1. tetragonal molybdenum disilicide (110) grown on cubic aluminum arsenide (110): r2SCAN+rVV10 shortest distance across 2.40 Å, interface dipole -0.62 eV
2. P63/mmc Mo2GaC(10-10) on Pnma YF3(010): r2SCAN+rVV10 shortest distance across 2.26 Å, interface dipole 0.76 eV
3. bcc vanadium (110) grown on C-type dysprosium oxide (110): r2SCAN+rVV10 shortest distance across 1.88 Å, interface dipole 3.35 eV
4. tetragonal TaMoN (001) grown on trigonal titanium disulfide (0001): r2SCAN+rVV10 shortest distance across 2.61 Å, interface dipole -3.25 eV
5. cubic nickel monoaluminide (110) grown on hexagonal praseodymium bromide (10-10): r2SCAN+rVV10 shortest distance across 2.88 Å, interface dipole 0.54 eV
6. tetragonal tungsten disilicide (001) grown on orthorhombic phosphorus (010): r2SCAN+rVV10 shortest distance across 2.25 Å, interface dipole -0.10 eV
7. tetragonal Ti5Te4 (100) grown on monoclinic ScAl3N4 (010) [wurtzite (11-20)]: r2SCAN+rVV10 shortest distance across 2.01 Å, interface dipole 0.65 eV
8. titanium disilicide (010) (Fddd) grown on orthorhombic tetraindium triselenide (010): r2SCAN+rVV10 shortest distance across 2.60 Å, interface dipole 0.19 eV